PBE run on H-phase Ti2AlN, substitutional B impurity at the N site (B(N)), 1-in-8 replacement finished: density of states within about 0.4 eV of the Fermi level = 0.439 states/eV per atom
LDA run on Mo3ReS6Se2 (Cm), neutral Mo interstitial, 24-atom cell (remark: doubtful: the cells may differ in a second way, such as a distortion that only some of them made, so their differences needn't come from the stated change) finished: density of states within about 0.4 eV of the Fermi level = 0.355 states/eV per atom
PBE+D3(BJ) run on alpha-SnO (P4/nmm), ε_biaxial = +0.5%, strain plane (001) finished: density of states within about 0.4 eV of the Fermi level = 0.041 states/eV per atom
r2SCAN+D3(BJ) run on ZrSnTe4, neutral Sn vacancy in a sheet, 36-atom cell finished: density of states within about 0.4 eV of the Fermi level = 0.275 states/eV per atom
PBEsol run on TaSn2S5Se, sheet finished: density of states within about 0.4 eV of the Fermi level = 0.206 states/eV per atom
r2SCAN run on hexagonal close-packed Ru, neutral O in an interstitial position (O(i)), 36-atom host supercell finished: density of states within about 0.4 eV of the Fermi level = 0.808 states/eV per atom
revPBE run on LaAuAl3 (I4mm), substitutional Pd impurity at the Au site (Pd(Au)), 1-in-5 replacement finished: density of states within about 0.4 eV of the Fermi level = 0.323 states/eV per atom
rev-vdW-DF2 run on 1T-PtSe2 (P-3m1), S substituting for Se, 1 in 18 finished: density of states within about 0.4 eV of the Fermi level = 0.246 states/eV per atom
TPSS run on hexagonal ReB2 (P6_3/mmc) finished: density of states within about 0.4 eV of the Fermi level = 0.221 states/eV per atom
r2SCAN run on Li4MgHg2Ge (R3m), substitutional Al impurity at the Hg site (Al(Hg)) (8-fold site), 1-in-8 replacement finished: density of states within about 0.4 eV of the Fermi level = 0.220 states/eV per atom
PBE+D3 run on beta-LiAl (Fd-3m), Zn substituting for Al, 12.5% Zn (remark: doubtful) finished: density of states within about 0.4 eV of the Fermi level = 0.163 states/eV per atom
PBE+D3(BJ) run on Ta2W2Se5Te3 (P3m1), neutral H in an interstitial position (H(i)), 36-atom host supercell (remark: doubtful) finished: density of states within about 0.4 eV of the Fermi level = 0.357 states/eV per atom
MS2 run on Sr4Nb2TiPbO12 (P4/mmm) finished: density of states within about 0.4 eV of the Fermi level = 0.135 states/eV per atom
PBE+D3(BJ) run on moncheite (PtTe2), neutral H in an interstitial position (H(i)), 27-atom host supercell finished: density of states within about 0.4 eV of the Fermi level = 0.392 states/eV per atom
SCAN run on LiIn (Pm-3m), neutral In-on-Li antisite defect (In(Li)), 32-atom host supercell finished: density of states within about 0.4 eV of the Fermi level = 0.293 states/eV per atom
WC run on Hf5ZrN6 (C2/m), substitutional O impurity at the N site (O(N)) (site 2 of 2), dopant: O, 16.7% finished: density of states within about 0.4 eV of the Fermi level = 0.327 states/eV per atom